Computed values

At the DFT (LDA) level, Be2Si (space group Fm-3m) (remark: without LO-TO splitting) shows a highest phonon wavenumber at q = 0 (without LO–TO splitting) of 467 cm-1.
At the DFT-PBEsol level, Mg6AgSn (space group P4/mmm) (remark: doubtful) shows an electronic density of states near the Fermi level (within about 0.2 eV) of 0.351 states/eV per atom.
At the MS0 level, TaWMo₂P₄ (space group Fmm2) shows an electronic density of states near the Fermi level (within about 0.2 eV) of 0.386 states/eV per atom.
According to DFT (r2SCAN), Mg₄TeSe₃ (space group Pm-3m) (+1% (111) biaxial strain) has a total energy per atom referenced to zero strain of 1.796 meV atom⁻¹ and an average in-plane normal stress (+ tensile, − compressive) of 1.285 GPa.
At the Stillinger-Weber (force field) level, Hg₂Zn₂Se₃Te (space group R3m) shows a Hill shear modulus of 23.79 GPa, a Young's modulus E in the Hill approximation of 63.10 GPa, an elastic stiffness constant C11 of 95.05 GPa, an elastic stiffness constant C12 of 45.37 GPa, an elastic stiffness constant C13 of 41.20 GPa and an elastic stiffness constant C33 of 98.73 GPa.
According to PET-OMAD-S (machine-learned potential), K₄Li₄Se₃S (space group I4mm) has an E_f of -1.23 eV/atom.
At the HSEsol level, TaBS (space group R-3m) (on the lattice of TaBSe) shows a calculated electronic band gap of 0.00 eV.
According to r²SCAN+rVV10, CaFe₂I₆ (space group C2/m) (with the lattice vectors of PbFe₂I₆) (remark: without LO-TO splitting) has a highest phonon wavenumber at q = 0 (without LO–TO splitting) of 214 cm-1.
At the DFT-PBEsol level, Na₂LaScSeS₃ (space group Pm) shows a cell volume per atom of 23.0 Å3/atom.
According to hybrid DFT (HSE06), In4SnO8 (space group C2/m) has a cell volume per atom of 14.4 Å3/atom.
According to rSCAN, GaAlN₂ (space group P3m1) has a cell volume per atom of 10.9 Å3/atom.
At the DFT-PBEsol level, CdAt₃ (space group C2) shows a Hill shear modulus of 4.19 GPa, a Young's modulus E in the Hill approximation of 10.46 GPa, a Poisson's ratio from the Hill-averaged bulk and shear moduli of 0.247, a speed of sound (longitudinal, polycrystalline) of 1.336 km/s and an aggregate shear-wave velocity VS of 0.774 km/s.